Task: estimate the HSE06 result for orthorhombic Co3FeGe (Cmcm) (remark: doubtful: it includes the strain energy of another functional's geometry).
Answer: formation energy from the elements -0.30 eV/atom

Task: estimate the MS-PBEl result for tetragonal InNi9Sn2 (P4/mmm) (remark: doubtful).
Answer: formation energy from the elements -0.15 eV/atom